Calculated properties

[r2SCAN, from the Fermi surface] ReTa2 (P-3m1): average Drude plasma frequency = 6.52 eV
[linear response in PBEsol] K2MgPb6 (P-3m1): electron-phonon coupling constant λ = 0.75
[r2SCAN+rVV10] ZrSe2S (P2_1/m): static dielectric constant = 13.1
[GGA-PBEsol] CuAu3 (Pm-3m): λ⟨ω²⟩ = 24 meV², logarithmic average phonon frequency ω_log = 8.9 meV
[GGA-PBE] BiSn2Sr (P4/mmm), wavelength: 633, thickness: 10: CIE 1976 a,b chroma = 5, solar absorptance of a flat surface = 21 %, VLT of a 10 nm film = 26 %, energy width of the hyperbolic regime = 0.00 eV
[r2SCAN+rVV10] half-Heusler lithium zinc arsenide (F-43m): net magnetic moment μ = 0.00 μ_B/atom
[r²SCAN] LiGeCl3 (R3c): maximum zone-center phonon frequency without the nonanalytic correction = 272 cm-1, wavenumber of the most intense Raman band in the 120–400 cm⁻¹ region = 149 cm-1, Raman efficiency of the most intense line between 120 and 400 cm⁻¹ = 465.0 10⁻⁹ per cm and steradian, combined scattering efficiency of all Raman peaks from 120 to 400 cm⁻¹ (longitudinal optical phonons omitted) = 1582.6 10⁻⁹ per cm and steradian, peak area of the strongest Raman mode in the 120–400 cm⁻¹ region normalized to the area of the entire spectrum = 9 %
[r²SCAN] Pd2MnTe (Fm-3m): net magnetic moment μ = 0.00 μ_B/atom
[r²SCAN] NiGdGeH2 (P6_3/mmc): atomic volume = 11.8 Å^3/atom
[r2SCAN+D4] CdGeCl4 (P3m1): net magnetic moment μ = 0.00 μ_B/atom
[r²SCAN] Ba2ZnP2 (Ibam): volumetric mass density = 4.65 g/cm3, decomposition energy ΔEd (compound minus competing phases) = -53 meV atom⁻¹, cohesive energy = 3.57 eV per atom
[r²SCAN] BiLiCs2O4 (I-4): net magnetic moment μ = 0.00 μ_B/atom